Computed values

Formula; Space group; System; Method; Remark; Result
α-Al2O3; R-3c, #167; Si substituting for Al complexed with an O interstitial (Si_Al–O_i), net charge +1 e; DFT-r2SCAN; such values missed their lab check, which had only other elements; "initial-state Al 2p binding-energy shift from the perfect crystal (one atom 2.8 Å from the defect's centre) 0.46 eV; initial-state Al 2p binding-energy shift from the perfect crystal (one atom 2.9 Å from the defect's centre) 0.70 eV; initial-state Al 2p binding-energy shift from the perfect crystal (one atom 3.2 Å from the defect's centre, the 3rd highest in value of 3 sorts there) 0.41 eV; initial-state Al 2p binding-energy shift from the perfect crystal (one atom 3.2 Å from the defect's centre, the 2nd highest in value of 3 sorts there) 0.57 eV; initial-state Al 2p binding-energy shift from the perfect crystal (one atom 3.2 Å from the defect's centre, the highest in value of 3 sorts there) 0.67 eV; initial-state Al 2p binding-energy shift from the perfect crystal (one atom 3.3 Å from the defect's centre) 0.39 eV"
gas-phase dissociative electron attachment e⁻ + AsH2(NMe2) → AsH2⁻ + NMe2; -; -; B2GP-PLYP-D3(BJ)//ωB97X-D3(BJ); not checked against measurements; thermochemical threshold energy at 0 K 1.16 eV
HF attack with Si–N bond breaking at the SiF2-NH site of a SiF2NH(SiH2NH)2 ring cluster representing silicon nitride in aqueous medium; -; 3 additional explicit water molecules, 1 M etchant, associative mechanism; ωB97M-V/SMD//B3LYP-D4; "this method missed its lab check; ωB97M-V's Si-N barriers are far below those from measured etch rates"; "gas-phase electronic part of the Gibbs energy barrier at 25 °C -1.3 kJ/mol; continuum solvation part of the Gibbs energy barrier at 25 °C -8.8 kJ/mol; zero-point part of the Gibbs energy barrier at 25 °C 5.0 kJ/mol; thermal enthalpy part of the Gibbs energy barrier at 25 °C -0.7 kJ/mol; entropic (-TΔS) part of the Gibbs energy barrier at 25 °C 55.0 kJ/mol"
gaseous Mn(OAc); -; name: (acetato)manganese; ωB97X-D3(BJ); -; "zero-point energy 1.391 eV; lowest harmonic wavenumber 34 cm-1; highest harmonic wavenumber 3194 cm-1"
bixbyite In2O3; -; Ni substituting for In (Ni_In), charge 0, spin 1/2, on the In site with 6 O at a mean 2.18 Å, about Ci symmetry, nucleus: In with 6 O at 2.13 to 2.24 Å, 3.27 Å from the atom with the most spin, mean of 2 alike; DFT-HSE06; -; "quadrupole coupling eQVzz/h of ¹¹⁵In 137 MHz; field-gradient asymmetry η 0.79; net spin on the atom (in its Voronoi cell) 0.001 electrons"
baddeleyite-type HfO2; -; C in an interstitial position (C_i), charge -1, spin 1/2, about C1 symmetry, nucleus: C with 1 O at 1.43 Å and 3 Hf at 2.17 to 2.51 Å, part of the defect and with the most spin; r2SCAN on HSE06 geometries; "this charge is never the stable one; in a test radical the isotropic part was over 25% off the all-electron value"; "isotropic ¹³C hyperfine coupling a 98.6 MHz; axial ¹³C hyperfine coupling b (A∥ = a + 2b) 58.5 MHz"
HfZrO4; Pc, #7; Al substituting for Hf (Al_Hf), -1 charge state, polar o-phase, Hf and Zr ordered on alternate (001) planes; DFT-r2SCAN; such values missed their lab check; "initial-state O 1s binding-energy shift from the perfect crystal (mean over 2 atoms 1.9 Å from the defect's centre) -0.34 eV; initial-state O 1s binding-energy shift from the perfect crystal (one atom 2.0 Å from the defect's centre, the 3rd highest in value of 3 sorts there) -0.47 eV; initial-state O 1s binding-energy shift from the perfect crystal (one atom 2.0 Å from the defect's centre, the 2nd highest in value of 3 sorts there) -0.39 eV; initial-state O 1s binding-energy shift from the perfect crystal (one atom 2.0 Å from the defect's centre, the highest in value of 3 sorts there) -0.31 eV; initial-state O 1s binding-energy shift from the perfect crystal (one atom 2.1 Å from the defect's centre) -0.29 eV; initial-state O 1s binding-energy shift from the perfect crystal (one atom 2.8 Å from the defect's centre) -0.69 eV"
one Rh atom on free-standing pristine monolayer 1H-MoSe2; -; where it lands; r2SCAN+rVV10; -; "Bader charge of Rh 0.09 e; Hirshfeld moment of Rh 0.67 μB; net spin moment 1 μB; shortest Rh-Se distance 2.35 Å; shortest Rh-Mo distance 2.79 Å"
non-crystalline In–Ga–Zn oxide with [In]:[Ga]:[Zn] = 3:1:2; -; "O atom (bonded to 3 In and 1 Ga; 3.84 Å from the defect) at interstitial H (charge -1; as a hydroxyl; nearest metals Zn at 2.2 Å, In at 2.4 Å, In at 2.6 Å, In at 2.7 Å and Ga at 3.0 Å)"; HSE06 on r2SCAN geometries; "such values missed their lab check; a learned potential made the glass; metals trap two of the electrons, and in HSE06 such forms are almost never as stable as charge +1"; quadrupole coupling C_Q of ¹⁷O -4.40 MHz
Zr in place of Hf at the 180° domain wall on (010) in polar orthorhombic (Pca21) Hf0.5Zr0.5O2; -; with the tetragonal pattern kept and the polar layers in register, cations ordered in planes that alternate along c, charge 0, defect at (0, 0, 0) of the non-polar parent's cell, one defect per 53 Å² of wall, wall moving with oxygen staying in its cation tetrahedron; PBEsol on r2SCAN+rVV10 geometries; not checked against measurements; "barrier for the wall to step through the defect (easier direction) 0.092 eV; barrier for the wall to step through the defect (harder direction) 0.117 eV; highest overall climb for the wall to pass the defect (easier direction) 0.146 eV; highest overall climb for the wall to pass the defect (harder direction) 0.150 eV; barrier for the same area of wall without the defect 0.127 eV"
NH2NH* → NH2* + NH* on Cu(111); -; -; harmonic transition-state theory on r2SCAN+rVV10//rev-vdW-DF2; the same calculation in rev-vdW-DF2 missed its lab check on barriers; "log10 of the forward rate constant in s⁻¹ (200 °C) 3.4; log10 of the forward rate constant in s⁻¹ (300 °C) 5.2; log10 of the forward rate constant in s⁻¹ (400 °C) 6.5; log10 of the backward rate constant in s⁻¹ (300 °C, per site at unit coverages) -2.8"
amorphous InGaZnO4 of low density (5.53 g/cm³); -; "O atom (bonded to 2 In and 1 Ga; 3.13 Å from the defect) at an O vacancy holding two H (charge +2; as one H on metal and a hydroxyl; the missing O was bonded to 2 In and 2 Zn; nearest metals In at 1.9 Å, In at 2.1 Å, Zn at 2.4 Å, Zn at 3.1 Å and Ga at 3.6 Å)"; HSE06 on r2SCAN geometries; "such values missed their lab check; a learned potential made the glass"; quadrupole coupling C_Q of ¹⁷O 5.53 MHz
Mo(110) (clean surface); -; "MoCl5 adsorbed on a full inhibitor layer of ethanethiol (bound by EtSH → C2H5S* + ½ H2; 5.9 per nm²), slab cell with a surface area of 1.54 nm²"; optB88-vdW//r2SCAN+rVV10; "not checked against measurements; the adsorbed precursor is ionized, so this holds only at about one per cell"; molecular adsorption energy (negative if bound) -2.36 eV
gas-phase reaction Mg(NEtMe)2 + H2O → Mg(NEtMe)(OH) + HNEtMe; -; -; ωB97M(2)//PBE0-D3(BJ); not checked against measurements; reaction enthalpy at 298 K -61.0 kJ/mol
gas-phase dissociation SiH2(OMe)⁻ → SiH2⁻ + OCH3; -; -; ωB97M-V//ωB97X-D3(BJ); not checked against measurements; dissociation energy at 0 K 3.96 eV
ZrSi2; Cmcm, #63; Ge substituting for Si (Ge_Si), 4c silicon site, first neighbor another silicon atom 2.60 Å away; LAK + defect scattering theory; not checked against measurements; residual resistivity in the dilute limit (averaged over directions) 0.397 μΩ cm per at.%
ZrSi; Cmcm, #63; random distribution of silicon vacancies, defect-to-lattice-site ratio 6.2:100, corresponding to 12% of the silicon positions; DFT-PBEsol; -; density of states at the Fermi level 0.56 states/(eV atom)
loss of F⁻ from gaseous SbHF2⁻ to give SbHF; -; -; ωB97M-V//ωB97X-D3(BJ); not checked against measurements; dissociation energy at 0 K 2.39 eV
non-crystalline In–Ga–Zn oxide with [In]:[Ga]:[Zn] = 5:1:6; -; "Zn atom (bonded to 4 O; to 5 O without the defect; 3.80 Å from the defect) at an O vacancy holding one H (charge +1; as H on metal; the missing O was bonded to 1 In, 1 Ga and 1 Zn; nearest metals Zn at 1.8 Å, Ga at 2.0 Å, In at 2.7 Å, Zn at 3.3 Å and Zn at 3.4 Å)"; HSE06 on r2SCAN geometries; "such values missed their lab check; a learned potential made the glass"; quadrupole coupling C_Q of ⁶⁷Zn 18.1 MHz
Ru(0001) (clean surface); -; "reaction RuO4 → RuO3* + O* at a full inhibitor layer of butanal (bound by butanal → C4H7O* + ½ H2; 3.8 per nm²), less one molecule per cell,, 1.57 nm² periodic slab, gas held at 10 Pa"; transition-state theory on r2SCAN+rVV10; "not checked against measurements; from a constrained structure, not a true saddle; the inhibitors move aside, over an unknown barrier; the product can fall back, so it assumes a further step that takes 1 s; with estimated vibrations"; "log10 of the net rate per site in s⁻¹, ignoring competing reactions (150 °C) 2.2; log10 of the net rate per site in s⁻¹, ignoring competing reactions (250 °C) 1.8; log10 of the net rate per site in s⁻¹, ignoring competing reactions (350 °C) 1.6"
alpha-quartz SiO2; P3_221, #154; Fe substituting for Si (Fe_Si), ground-state structure at each charge state q; DFT-HSE06; "the supercell may bias an open shell's anisotropy; not checked against measurements"; "lowest principal value of the elastic dipole (positive if it expands the crystal) (charge +1, Fermi level at the valence band top) -1.5 eV; middle principal value of the elastic dipole (positive if it expands the crystal) (charge +1, Fermi level at the valence band top) -1.5 eV; highest principal value of the elastic dipole (positive if it expands the crystal) (charge +1, Fermi level at the valence band top) -0.1 eV"
substrate-free 1L 1T-SnSe2 containing an intralayer N interstitial; -; -; dielectric-dependent range-separated hybrid r2SCAN; -; "most stable charge with Fermi level in mid gap 0.00 e; highest stable charge 1 e; lowest stable charge -1 e"
W(110) (clean surface); -; "HfCl4 adsorbed on a full inhibitor layer of pyridine (bound by pyridine → C5H4N* + ½ H2; 4.7 per nm²), less one molecule per cell,, slab cell with a surface area of 1.48 nm²"; r2SCAN+rVV10; the inhibitors move aside, over an unknown barrier; "shortest distance from the molecule's Hf to an inhibitor's C 2.54 Å; shortest distance from the molecule's Cl to the surface's W 2.50 Å; shortest distance from the molecule's Hf to an inhibitor's N 2.14 Å; height of the precursor's Hf above the undisturbed layer's top heavy atom -0.6 Å; net Bader charge of the adsorbed molecule -0.23 e"
B–Sc pair (neutral atoms, isolated); -; lowest-energy state found, with respect to the isolated atoms; scalar-relativistic LDA; not checked against measurements; "interaction energy (0.8 Å apart) 57.23 eV; interaction energy (0.9 Å apart) 31.98 eV; interaction energy (1 Å apart) 17.70 eV; interaction energy (1.1 Å apart) 9.756 eV; interaction energy (1.2 Å apart) 5.294 eV; interaction energy (1.3 Å apart) 2.536 eV"
dissociative electron ionisation of an isolated SiH2(NSi2H6) molecule into SiH2⁺, neutral NSi2H6 and 2 outgoing electrons; -; -; CCSD(T)//ωB97X-D3(BJ); not checked against measurements; thermochemical threshold energy at 0 K 12.85 eV
Ge dangling bond back-bonded to two Ge and one O near the HfO2/Ge(001) interface; -; 0.4 Å into the Ge from interface 2, the lower (001) face of Ge against HfO2, total charge +1, reaction: Ge-H + H in a bond of the channel → bare Ge + H2; HISS; "one path at one site in one model; an end point may not be fully relaxed; may include a change elsewhere in the stack; the path dips below its start; not checked against measurements"; energy of the initial state relative to the neutral dangling bond alone, H2 in the gas and a hole at the valence edge of Ge -0.13 eV
Ga2O3 in the amorphous phase; -; "Ga atom (neighbours O at 1.84, 1.89 and 1.90 Å; H at 1.56 Å; nearest metal Ga at 3.03 Å; 1.56 Å from the defect) at an O vacancy holding one H (charge +1; as H on metal; the missing O was bonded to 3 Ga; nearest metals Ga at 1.9 Å, Ga at 2.2 Å, Ga at 2.3 Å, Ga at 3.3 Å and Ga at 3.7 Å)"; HSE06 ΔSCF on r2SCAN geometries; "not checked against measurements; a learned potential made the glass; without the cell's charged background, about 0.2 eV higher per unit of positive charge"; core-level Ga 2p binding-energy shift (relative to its element's mean in the defect-free film) 0.25 eV
non-crystalline In–Ga–Zn oxide with [In]:[Ga]:[Zn] = 1:3:2; -; O atom (bonded to 1 Ga and 2 Zn at 1.81 to 1.92 Å), quenched sample no. 5, free of defects; r2SCAN with semicore states; "such values missed their lab check; a learned potential made the glass"; quadrupole coupling C_Q of ¹⁷O 3.78 MHz
clean TiN(100) surface; -; "reaction RuO4 → RuO4* (between the inhibitors) at a full inhibitor layer of acetylacetone (enol) (bound by Hacac → C5H7O2* + ½ H2; 3.4 per nm²), slab cell with a surface area of 1.78 nm²"; optB88-vdW//r2SCAN+rVV10; "not checked against measurements; the top may be a constrained point on the way into the layer"; transition-state energy (relative to the separated reactants) -0.53 eV
solid Ga(dmap)2Cl; -; crystal of discrete molecules packed in P-1, 2 f.u. in the primitive cell; rev-vdW-DF2; -; shortest intermolecular Ga-C contact 4.34 Å
SiH3Cl adsorbed on bare cubic TaN(100), distorted; -; coverage 0.65 per nm², intact; r2SCAN+rVV10; "partly dissociated, with a bond stretched by over 18%; distant slab atoms move, so it may depend on the cell's size; the thin slab distorts; the surface is metastable, as it has a lower form; at best metastable, as a reacted form is lower in r2SCAN+rVV10"; "shortest bond from adsorbate Si to surface Ta 2.66 Å; shortest bond from adsorbate H to surface Ta 1.89 Å; shortest bond from adsorbate Si to surface N 1.98 Å; largest change in Si-H bond length on adsorption 0.266 Å; largest change in Si-Cl bond length on adsorption 0.074 Å"
molecule of N2 occupying an interstice in an amorphous oxide of In and Zn in the atomic ratio 1:2; -; at a site beside a void where it rests at charge 0 as an N2 molecule, with N bonded to In at 2.40 Å, and N bonded to Zn at 2.35 Å, Fermi level at the conduction band minimum, against N2 gas; HISS; "a learned potential made the glass; not checked against measurements; without dispersion; one site in one model"; formation energy (charge 0) 1.43 eV